Crystal	Case	Theory	Remark	Quadrupole coupling C_Q of ¹⁷O [MHz]	Field-gradient asymmetry η
melt-quenched amorphous InGaZnO4 (quench rate 270 K/ps)	O atom (bonded to 3 Ga; to 1 In and 2 Ga without the defect; 3.38 Å from the defect) at interstitial H (charge -1; as a hydroxyl; nearest metals Ga at 2.2 Å, Ga at 2.3 Å, Ga at 2.6 Å, Zn at 2.7 Å and Ga at 2.8 Å)	r²SCAN	such values missed their lab check; a learned potential made the glass; metals trap two of the electrons, and in HSE06 such forms are almost never as stable as charge +1; includes a lasting rearrangement of the glass	5.61	0.34